Computed values

Crystal; Space group; System; Theory; Remark; Result; expt.
Nb2GeAs3; P-4m2; -; HSE06 hybrid DFT; without LO-TO splitting; highest zone-center phonon 300 cm⁻¹; -
monoclinic ordered Sn0.45Ge0.15Si0.4; C2; +2% uniaxial strain parallel to [001]; r2SCAN meta-GGA; -; "lattice constant a 5.947 Å; lattice constant b 29.79 Å; lattice constant c 6.101 Å; density 4.643 g/cm³; mean distance to the nearest neighbour 2.556 Å; shortest distance from Si to its first shell of neighbours 2.456 Å"; -
orthorhombic V2Se5; Pmmn; -; MVS; -; "hole mass (harmonic mean over directions) 0.798 m_e; median energy of the optical transitions 2.268 eV"; -
rhombohedral CdPb2Br6; R-3m; -; r2SCAN0; -; theoretical smallest direct gap 4.291 eV; -
Bi2WO6; C2/m; -; HSE06 hybrid DFT; -; theoretical smallest direct gap 3.277 eV; -
monoclinic Co2Fe5Ni5; C2/m; -; SevenNet-0 (machine-learned potential); -; "shear modulus (Hill average) 49.32 GPa; Young's modulus (Hill average) 132.7 GPa; Poisson's ratio (Hill average) 0.346; longitudinal speed of sound in a polycrystal 4.957 km/s; transverse speed of sound in a polycrystal 2.408 km/s; elastic Debye temperature 359.7 K"; -
chalcopyrite ZnSiAs2; I-42d; -3.6% (110) biaxial strain; GW (G0W0@HSE06); -; theoretical smallest direct gap 1.359 eV; unstrained ZnSiAs2 (I-42d): smallest direct gap = 2.13 eV (300 K, A transition, electroreflectance)
Zn2In2GaGe; P1; -; PET-MAD-S 1.6 (machine-learned potential); doubtful; lowest optical phonon at the zone centre (negative if imaginary) 46.30 cm⁻¹; -
tetragonal MnCuGa2; P4/mmm; -; DFT (PBEsol); -; magnetic moment 0.59 μB per atom; -
tetragonal CaCo2As2; I4/mmm; -; HSE03; -; theoretical band gap 0.00 eV; -
rhombohedral K2MnGeF6; R-3; +2% (0001) biaxial strain; mBJ; -; largest spin moment on one atom 4.627 μB; -
hexagonal Pd2BiTe; P-6m2; +2.4% uniaxial strain parallel to [1-100]; HISS; -; theoretical band gap 0.00 eV; -